DFT results

Q: What does DFT-HSE06 give for a Sc$_{\mathrm{Si}}$ center in Si (charge 0, spin 1/2, about Cs symmetry, nucleus: Si with 3 Si at 2.32 Å and 1 Sc at 2.67 Å, with the most spin) (remark: sensitive to the k-mesh; rough, as it's sensitive to the k-mesh; the isotropic part lacks core polarization)?
A: The ²⁹Si HFC A$_{xx}$ (principal value of smallest magnitude) is -28.7 MHz, the ²⁹Si A-tensor principal component of second-largest magnitude is -28.7 MHz and the largest-magnitude principal value of the ²⁹Si hyperfine tensor is -178 MHz.